Simulation summary

compound, case, functional, remark, result
"a-SiN:H ([H] = 20 at.%, cell composition Si₄₄N₆₂H₂₆)", "reaction Si-H + HF → Si-F + H2 of one molecule with one Si-H bond, for one reaction site picked to give a low-energy product, where H bonded to 1 Si is displaced from Si bonded to 1 H and 3 N, breaking a 1.49 Å bond", PBE0-D3(BJ) on r2SCAN+rVV10 geometries, the same calculation in r2SCAN+rVV10 missed its lab check on reaction energies; the glass is a bond-switching model, "reaction energy ΔE (from the isolated molecule and bare glass, byproduct released as gas, negative if favorable) -1.48 eV"
pristine Ru(0001), "reaction HfCl4 → HfCl3* + Cl* at a full inhibitor layer of 3-hexyne (bound by hexyne → C6H9* + ½ H2; 3.2 per nm²), less one molecule per cell,, slab cell with a surface area of 1.57 nm²", optB88-vdW//r2SCAN+rVV10, not checked against measurements, reaction energy from the separated reactants to the adsorbed products -0.98 eV
amorphous SiO₂ with 4.1 OH/nm², "reaction O-[C4H12NSi]* + MoCp2H2 → O-MoH(C5H5)2* + [C4H12NSi]H (MoCp2H2 = bis(cyclopentadienyl)dihydridomolybdenum) at a full inhibitor layer of bis(dimethylamino)dimethylsilane (bound by SiMe2(NMe2)2 + H* → SiC4H12N* + C2H7N; 2.1 per nm²), slab cell with a surface area of 1.45 nm²", ωB97M-V//r2SCAN+rVV10, not checked against measurements; one patch of a glass that a learned potential made; the slab has a lower form, reaction energy from the separated reactants to the adsorbed products 0.74 eV; reaction energy from the separated reactants to the separated products 1.29 eV
bare Ta(110), "reaction BuSH → SH* + C4H9* (BuSH = butanethiol), 1.23 nm² cell", r2SCAN+rVV10, not checked against measurements, "reaction energy from the separated reactants to the adsorbed products, with the surface annealed -4.33 eV"
reaction HI* + O* → OH* + I* on Mo(111), -, RPBE//rev-vdW-DF2, not checked against measurements, "energy change of the surface reaction, each species adsorbed on its own -2.05 eV"
β-Si3N4(0001) with 6.0 OH and 6.0 NH per nm², "reaction O-H* + MoO2Br2 → O-MoO2Br* + HBr, 1.50 nm² cell", ωB97M-V//r2SCAN+rVV10 with a CCSD(T) cluster correction, not checked against measurements; the slab has a lower form, reaction energy from the separated reactants to the adsorbed products -0.18 eV; reaction energy from the separated reactants to the separated products 0.00 eV; by-product desorption energy 0.18 eV
N(CH₃)₂* + HCOOH* → HN(CH₃)₂* + HCOO* on W(110), -, RPBE//rev-vdW-DF2, not checked against measurements, "energy change of the surface reaction, each species adsorbed on its own -0.51 eV"
"hydroxylated α-Al2O3(0001), with 15.3 bridging OH per nm²", "reaction O-H* + HfI4 → O-HfI3* + HI (first ligand exchange), 1.37 nm² cell", r2SCAN+rVV10, not checked against measurements, "reaction energy from separated reactants to separated products -1.51 eV; E(separated products, best site found) − E(separated reactants) -2.09 eV; ΔE_rxn from the separated reactants to the adsorbed products, prior to desorption -1.93 eV; product desorption energy 0.42 eV"
the reaction Cu(iPr-amd)* → Cu(CH3CH(CH2)NC(CH3)NCH(CH3)CH3)* + H* on Al-terminated θ-CuAl2(001), "iPr-amd: N,N'-diisopropylacetamidinate", rev-vdW-DF2, this method puts whole depositions too far uphill, "energy change of the surface reaction, each species adsorbed on its own 0.21 eV"
dissociation step *Al(CH₂CHCH₂)(C₂H₅)₂ → *Al(CH₂CHCH₂)(C₂H₅) + *C₂H₅ on the (110) facet of IrAl terminated by both Al and Ir, -, rev-vdW-DF2, this method puts whole depositions too far uphill, "energy change of the surface reaction, each species adsorbed on its own -0.30 eV"
the reaction Mo(CH3C(CH2)(CH3)N)* → Mo* + CH3C(CH2)(CH3)N* on Si-terminated Mo3Si(110), -, optB88-vdW//rev-vdW-DF2, this method puts whole depositions too far uphill, "energy change of the surface reaction, each species adsorbed on its own 0.12 eV"
SiH₃* ⟶ SiH₂* + H* dissociation on the mixed Ru/Si-terminated (110) facet of RuSi (CsCl type), -, optB88-vdW//rev-vdW-DF2, not checked against measurements, "energy change of the surface reaction, each species adsorbed on its own 0.30 eV"
Si(001)-(2×1):H, "reaction H* + H* → H2(g) (recombinative desorption) with one atom from each of two neighbouring top atoms that aren't dimerised (SiH-H and SiH-H), lateral cell area of 2.36 nm²", ωB97M-V//r2SCAN+rVV10, not checked against measurements, reaction energy to the separated products 0.33 eV; pre-desorption reaction energy (to adsorbed products) 0.28 eV; product desorption energy 0.05 eV
dissociation of adsorbed CNH₂ into CNH* and H* on Si-terminated TaSi₂(101̄2), -, rev-vdW-DF2, not checked against measurements; the surface itself rearranges, "energy change of the surface reaction, each species adsorbed on its own -0.23 eV"
surface reaction Al(iPr-amd)Cl₂(ads) → AlCl₂(ads) + iPr-amd(ads) on NiAl(110) (Al/Ni termination), "iPr-amd: N,N'-diisopropylacetamidinate", r2SCAN+rVV10//rev-vdW-DF2, this method puts whole depositions too far uphill, "energy change of the surface reaction, each species adsorbed on its own 0.09 eV"
CCC* → C2* + C* on Ir(211), -, optB88-vdW//rev-vdW-DF2, not checked against measurements, "energy change of the surface reaction, each species adsorbed on its own -0.70 eV"
decomposition of SiCl₃* to SiCl₂* and Cl* on the Sc/Si-terminated (010) surface of ScSi indexed with c < a < b, -, r2SCAN+rVV10//rev-vdW-DF2, not checked against measurements; the program warned about an electronic state, "energy change of the surface reaction, each species adsorbed on its own -1.30 eV"
surface reaction SiH₂N(C(CH₃)(NCH₃))(CH₃)(ads) → Me-amd(ads) + SiH₂(ads) on NiSi(111) (Ni/Si termination), "Me-amd: N,N'-dimethylacetamidinate", optB88-vdW//rev-vdW-DF2, not checked against measurements, "energy change of the surface reaction, each species adsorbed on its own -0.11 eV"
reaction ring-C6* → chain-C6* on Al-terminated γ-TiAl(110), "chain-C6: a chain of bare carbon atoms, ring-C6: a ring of bare carbon atoms", r2SCAN+rVV10//rev-vdW-DF2, not checked against measurements; the surface itself rearranges; the slab's lower magnetic state isn't used, "energy change of the surface reaction, each species adsorbed on its own -2.10 eV"
"amorphous WO₃, OH coverage 4.1 nm⁻² (native WOx model)", "reaction MoCl5 → MoCl4* + Cl* at a full inhibitor layer of butylphosphonic acid (bound by BuPO3H2 + OH* → PC4H10O3* + H2O; 1.4 per nm²), slab cell with a surface area of 1.46 nm²", r2SCAN+rVV10, not checked against measurements; in the adsorbed product the ligand only bridges to the surface; one patch of a glass that a learned potential made, reaction energy from the separated reactants to the adsorbed products -0.69 eV
reaction Ni(iPr-amd)2* + H* → Ni(iPr-amd)* + HiPr-amd* on Ni-terminated δ-Ni2Si(100) (axes b < a < c), "HiPr-amd: N,N'-diisopropylacetamidine, iPr-amd: N,N'-diisopropylacetamidinate", rev-vdW-DF2, this method puts whole depositions too far uphill, "energy change of the surface reaction, each species adsorbed on its own -1.86 eV"
surface reaction CH₂C(O)O_ads → CHC(O)O_ads + H_ads on single-crystal Rh(111), -, rev-vdW-DF2, not checked against measurements, "energy change of the surface reaction, each species adsorbed on its own 0.26 eV"
the reaction CHC* → CH* + C* on N/Ti-terminated TiN(100), -, r2SCAN+rVV10//rev-vdW-DF2, not checked against measurements, "energy change of the surface reaction, each species adsorbed on its own 1.58 eV"
the reaction AlH(CH3)2Cl* → AlH(CH3)Cl* + CH3* on Al/Rh-terminated RhAl(110), -, RPBE//rev-vdW-DF2, this method puts whole depositions too far uphill; a bond is so stretched that an adsorbate may be little more than its pieces, "energy change of the surface reaction, each species adsorbed on its own -0.20 eV"